hexagonal 2H-MoTe2 (P63/mmc) with Mo sites 4.17% occupied by V (5.4×10²⁰ dopants/cm³), layered crystal in bulk form, neutral dopant superlattice, r2SCAN+rVV10 cell parameters of the undoped host, SOC excluded; TASK on r²SCAN+rVV10 geometries (remark: not checked against measurements; the sampled k-points may miss some valleys); Fermi level below the valence band edge (undoped host with as many holes in jellium) 0.131 eV